Q: What does r²SCAN+rVV10 give for the reaction Cl* + H* → HCl(g) (recombinative desorption) at the two atoms of one dimer (Si-Cl and Si-H) on otherwise clean Si(001)-2×1 under −1.5% in-plane strain (cell cross-section 2.29 nm² parallel to the surface)?
A: The ZPE contribution to the reaction energy, taken to the separated products is -0.08 eV.

Task: estimate the r²SCAN+rVV10 result for the etch step *MoO + *O → MoO2(g) (the Mo is an adatom, and takes O from the terrace) on Mo(110) with 0.9 O/nm² on the terrace (simulation cell with a 1.12 nm² cross-section parallel to the surface) (remark: other bonds change too; the open-shell product is less sure).
Answer: ΔE_ZPE for the reaction to the separated products -0.04 eV

Task: estimate the r²SCAN+rVV10 result for the reaction OH* + aniline → NHPh* + H2O (surface group's replacement) on hydroxylated monoclinic ZrO₂(1̄11) with 4.5×10¹⁴ cm⁻² bridging OH groups (cell cross-section 1.33 nm² parallel to the surface) (remark: the product isn't quite the equation's).
Answer: ZPE correction to the reaction energy, separated reactants → separated products -0.09 eV

Q: What does r²SCAN+rVV10 give for the etch step HCl(g) → Cl (on 2 Sr) + H (on 1 O) (HCl splitting its H-Cl bond, starting over Sr and O) on tetragonal SrTiO₃(001) exposing a bare SrO surface plane (simulation cell with a 1.21 nm² cross-section parallel to the surface)?
A: The zero-point energy correction to the reaction energy, from separated reactants to product is 0.15 eV.